{"compound": "triclinic C19H16CrO3Si", "space_group": "No. 2", "method": "r²SCAN+rVV10", "electrons per atom (filled shells, C 2p)": 2.9, "band centre from the valence band top (filled shells, C 2p) [eV]": -4.99, "electrons per atom (filled shells, O 2p)": 4.5, "band centre from the valence band top (filled shells, O 2p) [eV]": -6.00}
{"compound": "CuFeI2Cl2", "space_group": "P1", "method": "r²SCAN+U+rVV10", "electron density of states mass [m_e]": 11, "effective density of conduction states at 300 K [per cm³]": 8.9e+20, "distance to the next conduction band of its spin [eV]": 0.16, "hole mass [m_e]": 4.4, "hole density of states mass [m_e]": 4.0, "effective density of valence states at 300 K [per cm³]": 2e+20}
{"compound": "tetragonal Rb2NaAsCl6", "space_group": "No. 87", "method": "r²SCAN+rVV10", "mean Bader charge (Rb) [e]": 0.88, "mean Bader charge (Na) [e]": 0.88, "mean Bader charge (As) [e]": 1.39, "mean Bader charge (Cl) [e]": -0.67}
{"compound": "monoclinic Bi2Ge3S6", "space_group": "No. 12", "method": "r2SCAN", "electron density of states mass [m_e]": 0.86, "effective density of conduction states at 300 K [per cm³]": 2e+19, "distance to the next conduction band [eV]": 0.32, "hole mass [m_e]": 0.48, "hole density of states mass [m_e]": 0.43, "effective density of valence states at 300 K [per cm³]": 7.1e+18}